We ran DFT (PBEsol) on the band of the Si-O stretch of OH bonded to Hf and Si (one mode per cell) at the reacting site after the step O-HfCl3* + iPrOH → O-HfCl2(OiPr)* + HCl (earlier: HfCl4 binds at O-H and loses Cl as HCl) on α-cristobalite SiO2(101) with a single-silanol density of 4.9 nm⁻² (cell area 1.6 nm²) (remark: not checked against measurements; another conformer than in r2SCAN+rVV10; the product may have lower forms; rough, from few k-points) and found that its in-plane IR intensity per cell (x + y) is 260 km/mol.